DFT-LDA gives VSn₂Pt₂Se₁₀ in P3̄m1 a near-Fermi-level density of states (DOS, window half-width ≈ 0.4 eV) of 0.373 states/eV per atom, a spin polarization near E_F of 46.50 % and a largest atomic spin magnetic moment of 1.398 μ_B. DFT (PBEsol) predicts that YCoIr4 in Cmmm has a near-Fermi-level density of states (DOS, window half-width ≈ 0.4 eV) of 1.304 states/eV per atom. optB88-vdW predicts that P substituting for As in Ti4AuAsN2 in P-6m2 (1 in 4) has a near-Fermi-level density of states (DOS, window half-width ≈ 0.4 eV) of 0.519 states/eV per atom. HSE06 hybrid DFT predicts that the point defect In_{Ge} (next to 2 Ir and 2 Ni) in La₂Ni₃IrGe₄ in Cmm2 (1 out of 12) has a near-Fermi-level density of states (DOS, window half-width ≈ 0.4 eV) of 0.446 states/eV per atom. rev-vdW-DF2 predicts that V3Cr3Pd2 in R32 (remark: doubtful: the cells may be in different spin or electronic states, so their differences needn't come from the stated change) has a near-Fermi-level density of states (DOS, window half-width ≈ 0.4 eV) of 1.414 states/eV per atom. DFT (PBEsol) gives the point defect Ta_{Al} in fcc aluminium (x_Ta = 3.7%) a near-Fermi-level density of states (DOS, window half-width ≈ 0.4 eV) of 0.431 states/eV per atom. rMS-RPBEl predicts that MgYCu₄ in F4̄3m has a near-Fermi-level density of states (DOS, window half-width ≈ 0.4 eV) of 0.446 states/eV per atom. OFR2 gives TiCu₂Al in Fm3̄m a near-Fermi-level density of states (DOS, window half-width ≈ 0.4 eV) of 0.427 states/eV per atom. r2SCAN meta-GGA predicts that the neutral point defect Cr_{V} (8-fold site) in V₄CrFe₃ in P4/mmm (supercell size: 32 atoms) (remark: doubtful) has a near-Fermi-level density of states (DOS, window half-width ≈ 0.4 eV) of 0.619 states/eV per atom, a spin polarization near E_F of 9.05 %, a total magnetization of the cell of 12.98 μ_B and a largest atomic spin magnetic moment of 2.524 μ_B. HSE03 predicts that the point defect Au_{Ru} (site 5 of 11) in Ru₁₁Rh₃ in P3m1 (x_Au = 9.09%) has a near-Fermi-level density of states (DOS, window half-width ≈ 0.4 eV) of 0.776 states/eV per atom. HSE06 hybrid DFT gives the point defect Se_{As} in trisilver arsenate (Ag₃AsO₄) in P4̄3n (1 out of 4) a near-Fermi-level density of states (DOS, window half-width ≈ 0.4 eV) of 0.045 states/eV per atom. HSE06 hybrid DFT gives the neutral point defect v_{Lu} in LuNi₄Cd in F4̄3m (supercell size: 24 atoms) a near-Fermi-level density of states (DOS, window half-width ≈ 0.4 eV) of 0.592 states/eV per atom.